Calculated properties

| Compound | Symmetry | Case | Method | Remark | Result |
|---|---|---|---|---|---|
| Ga5N2P3 | Imm2 | (100) surface, 5.4 Å film | HSEsol | - | ionisation energy 5.73 eV |
| cubic inverse perovskite SnBa3N | - | In substituting for Sn (In_Sn), 1/8 substitution | rev-vdW-DF2 | - | energy of substitution 0.76 eV |
| hexagonal CrLiRbO4 | P63 | Pt substituting for Li (Pt_Li), 1/6 substitution | r²SCAN+rVV10 | - | net spin magnetization integrated over the cell 1 μ_B; maximum local spin moment 0.813 μ_B |
| orthorhombic HfSiC2 | Pmc21 | - | HSE06 hybrid DFT | - | formation energy -0.22 eV atom⁻¹ |
| CoAsS | Pca21 | (010) surface, 16.5 Å film | DFT-LDA | - | ionisation energy 4.90 eV |
| triclinic Ga8TeSe5S2 | P1 | neutral missing Ga atom (V_Ga) (site 3 of 8), supercell of 32 atoms | r²SCAN+D3(BJ) | - | mean radial displacement of the defect's first coordination shell (positive outward) -0.228 angstrom; maximum displacement of a host atom from its unrelaxed position 1.354 angstrom |
| Cs4TlCl5 | I4 | - | r²SCAN+SOC | doubtful | reciprocal of the direction-averaged inverse hole effective mass 2.442 m_e |
| tetragonal GaAgS2 | - | (110)-oriented surface, 12.0 Å slab | GGA-PBEsol | - | ionisation energy 5.97 eV |
| hexagonal TbH3O3 | P63/m | - | HSE06 hybrid DFT | - | maximum local spin moment 5.944 μ_B |
| hexagonal InLaO3 | P63/mmc | Y substituting for La (Y_La), 1/6 substitution | evGW@r²SCAN | - | calculated max. energy gap near EF 3.982 eV; calculated E_gap (HOMO-LUMO) 3.982 eV |
| 2H-NbS2 | P63/mmc | - | HISS | doubtful: the cells may differ in a second way, such as a distortion that only some of them made, so their differences needn't come from the stated change | electronic DOS in a window of about ±0.4 eV centered on the Fermi energy 0.604 states/eV per atom |
| Pt2CuS4 | P2/m | Zn substituting for Cu, 1 in 4 | r2SCAN meta-GGA | - | calculated max. energy gap near EF 0.317 eV; calculated E_gap (HOMO-LUMO) 0.000 eV |